[PBEsol + Landauer transport] Mg impurity at the hcp Ru (10-12)[1-210] symmetric tilt GB, replacing Ru, 2.92 solute atoms per nm² (remark: the same calculation in r2SCAN missed its lab check on pure metals' clean boundaries; may not be converged): Δγ_GB (specific resistance change from the clean GB) = 0.077 fΩ m², area-specific resistance = 0.621 fΩ m², mean electron reflection probability = 51.8 %, Landauer–Büttiker conductance per unit area = 0.8342 ×10¹⁵ S/m²
[RPBE//rev-vdW-DF2] atomic Si adsorbed on Co/Si-terminated CoSi(100) precovered with 14.1 Si per nm², 1.56 nm² surface supercell (remark: the same calculation in rev-vdW-DF2 missed its lab check on clean surfaces; an adsorbed state may be short-lived; the clean surface's cell may differ in width): adsorption energy relative to that on the clean surface (positive = destabilized) = 0.18 eV
[r²SCAN] an O vacancy near the interface of amorphous Al2O3 on amorphous SiO2, 1.2 Å into the amorphous Al2O3 from interface 1 (remark: one site in one model; a metastable level in HSE06; a nearby site is lower; a lower state of another sort isn't counted; includes a wider rearrangement of the stack; a lower structure may be missing; the same calculation in HSE06 missed its lab check): +2/+1 CTL referenced to the VBM of amorphous Al2O3 = 3.00 eV
[r²SCAN] 4H-SiC, complex of a native C interstitial and interstitial H (C_{i}–H_{i}), 4H polytype, charge -1, C1 symmetry, local vibrational mode: the 6th highest of 7 found about its light atoms, mostly of atoms other than the defect's H and C, in a phonon gap (remark: its lab check passed, but had no case like this; further local modes may be missing): harmonic wavenumber = 697 cm⁻¹, ω_harm (¹²C → ¹³C at the defect's C) = 696 cm⁻¹, harmonic wavenumber (¹³C in place of ¹²C at a nearby C) = 691 cm-1